Q: What does r²SCAN give for cubic Y4PtZn (F-43m, no. 216)?
A: The 450 nm reflectance is 62 %, the 550 nm reflectance is 58 %, the 633 nm reflectance is 54 % and the 650 nm reflectance is 54 %.

Q: What does r²SCAN give for trigonal Fe5Si (P-3m1, no. 164) (remark: metallic, and in good metals electrons carry most of the heat)?
A: The electronic thermal conductivity at 300 K from the Wiedemann–Franz law (PBEsol) is 35 W/(m·K), the K/G is 3.61, the speed of longitudinal sound waves is 5.71 km s⁻¹, the shear wave velocity is 2.57 km s⁻¹, the mean sound velocity v_m is 2.90 km s⁻¹, the characteristic Debye temperature Θ is 383 K and the theoretical minimum κ_L is 1.2 W/(m·K).

Q: What does r²SCAN give for trigonal cesium aluminum tungstate (P-3m1, no. 164)?
A: The energy above the convex hull is 23 meV atom⁻¹, the E_coh per atom is 6.14 eV atom⁻¹, the mass density is 4.96 g/cm³ and the formation energy per atom including spin-orbit coupling is -2.557 eV atom⁻¹.

Q: What does r²SCAN give for monoclinic hafnium(IV) selenite (P21/c, no. 14)?
A: The stiffness coefficient c44 is 50.7 GPa, the stiffness coefficient c55 is 30.3 GPa, the stiffness coefficient c66 is 31.1 GPa, the stiffness coefficient c15 is 27.2 GPa, the stiffness coefficient c25 is 30.8 GPa and the stiffness coefficient c35 is 13.7 GPa.

Task: estimate the r2SCAN+U result for KPuVO5 (C2/c).
Answer: total magnetic moment per atom 0.50 μ_B/atom

Q: What does r²SCAN give for orthorhombic MoNi6Sb (Pmm2, no. 25) (remark: metallic, and in good metals electrons carry most of the heat)?
A: The K/G is 2.89, the speed of longitudinal sound waves is 5.70 km s⁻¹, the shear wave velocity is 2.77 km s⁻¹, the mean sound velocity v_m is 3.11 km s⁻¹, the characteristic Debye temperature Θ is 405 K and the theoretical minimum κ_L is 1.2 W/(m·K).

Q: What does r²SCAN give for orthorhombic LaAg2In3 (Immm, no. 71)?
A: The plasma frequency ω_p is 3.19 eV, the Fermi velocity v_F (rms) is 4.69 ×10⁵ m/s, the product of electrical resistivity ρ and carrier mean free path λ is 25.3 ×10⁻¹⁶ Ω m², the plasma frequency along the direction where it is lowest is 2.76 eV, the highest plasma frequency ω_p in any direction is 3.86 eV and the electrical resistivity times electron mean free path (ρ·λ) for transport along the best axis is 18.3 ×10⁻¹⁶ Ω m².

Q: What does HSE06 give for hexagonal lanthanum oxytelluride (P63/mmc, no. 194)?
A: The calculated electronic band gap is 1.94 eV.